Computed values

DFT-r2SCAN run on β-Ga2O3 (C2/m) with Nb on 1.67% of the Ga sites (6.3×10²⁰ cm⁻³), periodic array of neutral dopants, site beside 6 O, at the undoped r2SCAN lattice, site symmetry m, no spin-orbit coupling (remark: not checked against measurements; dopant states pin the Fermi level, so the carrier count is an estimate) finished: computed average majority-spin Nb d-level energy in the gap above the valence-band edge = 2.74 eV, computed bottom of the majority-spin Nb d level in the gap, above the valence band edge = 2.73 eV, computed E_top(Nb d, majority spin, in gap) − E_VBM = 2.74 eV, occupation of the majority-spin Nb d level in the band gap = 100 %, share on Nb of the majority-spin Nb d level in the gap = 79 %